Formula, System, Functional, Remark, Result
gaseous MoOS⁻, anion of: oxosulfidomolybdenum, ωB97M-V//ωB97X-D3(BJ), -, spin multiplicity of the ground state 4
gaseous WOCl3, -, ωB97M-V//ωB97X-D3(BJ), -, ground-state spin multiplicity 2
gaseous Mg(O2CH)⁻, anion of: (formato)magnesium, ωB97M-V//ωB97X-D3(BJ), -, spin multiplicity of the ground state 1
gaseous MoCp(CO)2(NO)⁻, anion of: dicarbonyl(cyclopentadienyl)(nitrosyl)molybdenum, ωB97M-V//ωB97X-D3(BJ), -, spin multiplicity of the ground state 2
gaseous Ag(guan), "guan: N,N'-diisopropyl-2-dimethylamidoguanidinato", ωB97M-V//PBE0-D3(BJ), -, ground-state spin multiplicity 1
gaseous Hf(MeCp)(NMe2)⁻, anion of: (dimethylamido)(methylcyclopentadienyl)hafnium, ωB97M-V//ωB97X-D3(BJ), -, spin multiplicity of the ground state 2
gaseous RhH(PF3)⁻, anion of: hydrido(trifluorophosphine)rhodium, ωB97M-V//ωB97X-D3(BJ), -, spin multiplicity of the ground state 2
gaseous Fe(PF3)3⁺, cation of: tris(trifluorophosphine)iron, ωB97M-V//ωB97X-D3(BJ), -, spin multiplicity of the ground state 4
gaseous Ru(allyl)Cl(CO)3, name: (allyl)tricarbonylchlororuthenium, ωB97M-V//ωB97X-D3(BJ), -, spin multiplicity of the ground state 1
gaseous NiH(acac)⁻, anion of: (acetylacetonato)hydridonickel, ωB97M-V//ωB97X-D3(BJ), -, spin multiplicity of the ground state 2
gaseous BCl(NMe2)⁻, anion of: chloro(dimethylamido)boron, ωB97M-V//ωB97X-D3(BJ), -, spin multiplicity of the ground state 1
gaseous V(NCO)4, -, ωB97M-V//PBE0-D3(BJ), -, ground-state spin multiplicity 2
gaseous ZrMe, name: methylzirconium, ωB97M-V//ωB97X-D3(BJ), a ground state's spin is unsure, spin multiplicity of the ground state 2
gaseous SiH3O⁺, "rearranged, cation of: siloxy radical", ωB97M-V//ωB97X-D3(BJ), -, spin multiplicity of the ground state 1
gaseous Mo(CO)2(PMe3), name: dicarbonyl(trimethylphosphine)molybdenum, ωB97M-V//ωB97X-D3(BJ), -, spin multiplicity of the ground state 1
gaseous WSCl⁻, anion of: chlorosulfidotungsten, ωB97M-V//ωB97X-D3(BJ), a ground state's spin is unsure, spin multiplicity of the ground state 3